{"formula": "ordered TaGa₁.₅Al₁.₅", "sg": "P4̄m2", "case": "face: (1 1 2), rich: Ga", "xc": "DFT-r2SCAN", "surface energy of the most stable (112) termination in the Ga-rich limit [J m⁻²]": 1.37}